Computed values

trigonal CaMgTeSO₈ (#156) by MACE-MPA-0+D3(BJ) (machine-learned potential) (remark: doubtful: the cell and its end members may not have kept one structure) => energy relative to the composition-weighted average of CaMgS₂O₈ and CaMgTe₂O₈ in their P-3m1 forms 45.70 meV/atom
TaNi6Ga (P4/mmm) by r²SCAN => atomic volume 12 Å^3/atom
monoclinic cobalt(II) pyrovanadate (Co₂V₂O₇) (#12) by HSE => largest on-site spin moment 2.698 Bohr magnetons
orthorhombic V₂Ru₅Ir (#38), neutral antisite Ru on the vanadium sublattice (site 2 of 2), simulation box of 32 atoms by r²SCAN => density of states within about 0.4 eV of the Fermi energy 1.035 states/eV per atom
HfVS2Se2 (Pm), sheet, 2 layers by HSE06+D3(BJ) (remark: doubtful: the cells may be in different spin or electronic states, so their differences needn't come from the stated change) => density of states within about 0.2 eV of the Fermi energy 0.148 states/eV per atom, near-EF spin polarization 41.68 %, largest on-site spin moment 1.450 Bohr magnetons
rhombohedral RbK₄CuSb₂ (#166), (11-20) slab, 11.8 Å thick film by GGA-PBEsol => ionization potential 2.6 eV
Ga2Te4Se (C2/m) by r²SCAN+D3(BJ) => formation enthalpy -0.3 eV/atom
LaCo₂Zn₅, thin (010)-oriented layer, slab thickness of about 7 Å, indexed in the ordered cell, Zn atoms nearest the surface replaced with Ga by HSEsol (remark: doubtful) => density of states within about 0.2 eV of the Fermi energy 0.423 states/eV per atom